Calculated properties

We ran a mean-field microkinetic model on rev-vdW-DF2 (worse than guessing on published processes) on the thermal ALD cycle MoO₂Cl₂ / purge / CH₃CH₂OH / purge for Mo on Mo(110) (doses: 10 Pa for 2 s then 100 Pa for 10 s, with 5 s purges) (remark: this model missed its lab check; saturation is unsure, as dense layers rebuild the surface; no growth of Mo; that may be false, as this functional puts deposition too far uphill) and found that its net Mo gain per ALD cycle at a substrate temperature of 200 °C is 0.00 atoms/nm².